Relaxed structures from a DFT study of an ordered monolayer of the silanetriol C8H20O3Si (O-H* + R-Si(OH)3 → O-Si(OH)2R* + H2O, R = octyl) on hydroxylated rutile SnO2(110), with 4.7 terminal OH and 4.7 bridging OH per nm²

They can include metastable forms, forms that only their symmetry keeps from distorting, and reference structures, such as a clean host or a free molecule. Many lattices were held, and may come from another functional. Learned potentials proposed many of the starting structures, and made any amorphous part.

A slab (12 H, 54 O and 24 Sn atoms), relaxed in rev-vdW-DF2 with the first 45 atoms held:
90
Lattice="-9.0874 1.8329 0 1.2239 -7.3316 0 0 0 48" pbc="T T F"
H -7.037 -5.356 1
H -4.416 -3.524 1
H -1.795 -1.691 1
O -4.943 -4.205 1.441
O -2.322 -2.372 1.441
O -8.788 1.294 1.441
H -3.92 -5.576 1.69
H -1.299 -3.743 1.69
H -7.765 -0.077 1.69
O -3.39 -6.321 2.104
O -0.769 -4.488 2.104
O -7.235 -0.822 2.104
O -7.282 -3.546 3.237
O -4.661 -1.713 3.237
O -2.04 0.12 3.237
Sn -5.205 -3.722 3.388
Sn -2.584 -1.889 3.388
Sn -9.05 1.777 3.388
Sn -1.984 -5.538 3.462
Sn -8.45 -1.872 3.462
Sn -5.829 -0.04 3.462
O -5.766 -5.699 3.634
O -3.145 -3.866 3.634
O -0.524 -2.033 3.634
O -0.602 -4.723 4.742
O -7.068 -1.057 4.742
O -4.447 0.776 4.742
O 1.173 -7.26 5.446
O -5.293 -3.594 5.446
O -2.672 -1.761 5.446
Sn -6.549 -4.588 6.744
O -2.75 -4.44 6.709
Sn -3.928 -2.755 6.744
O -0.129 -2.607 6.709
Sn -1.307 -0.922 6.744
O -6.595 1.058 6.709
Sn -0.691 -4.594 6.799
Sn -7.157 -0.928 6.799
Sn -4.536 0.904 6.799
O -1.259 -6.572 6.854
O -7.725 -2.907 6.854
O -5.104 -1.074 6.854
O -5.207 -3.717 8.051
O -2.586 -1.884 8.051
O -9.052 1.782 8.051
O -3.376 -6.336 8.873
O -0.754 -4.504 8.873
O -7.221 -0.837 8.873
O -7.316 -3.491 10.048
O -4.695 -1.658 10.048
O -2.074 0.175 10.048
Sn 1.202 -7.301 10.132
Sn -5.264 -3.635 10.131
Sn -2.643 -1.803 10.132
Sn -2.026 -5.476 10.199
O -3.205 -3.789 10.25
Sn 0.596 -3.643 10.199
O -0.584 -1.956 10.249
Sn -5.871 0.022 10.199
O -5.827 -5.622 10.25
O -0.647 -4.655 11.518
O -7.115 -0.99 11.519
O -4.492 0.842 11.517
O 1.091 -7.14 12.221
O -5.376 -3.474 12.219
O -2.751 -1.643 12.22
O -2.816 -4.357 13.31
O -0.192 -2.523 13.321
O -6.66 1.143 13.312
Sn -6.6 -4.51 13.526
Sn -3.978 -2.678 13.525
Sn -1.358 -0.845 13.529
Sn -3.379 -6.329 13.601
Sn -0.758 -4.498 13.601
Sn -7.222 -0.831 13.603
O -1.306 -6.503 13.801
O -7.771 -2.835 13.805
O -5.148 -1.002 13.801
O -5.19 -3.733 14.904
O -2.568 -1.905 14.905
O -9.033 1.764 14.906
H -4.641 -4.503 15.314
H -2.022 -2.679 15.314
H -8.485 0.996 15.317
O -3.665 -5.798 15.572
O -1.058 -3.984 15.571
O -7.492 -0.297 15.576
H -1.599 -4.678 16.009
H -7.998 -0.992 16.047
H -5.424 0.845 16.025
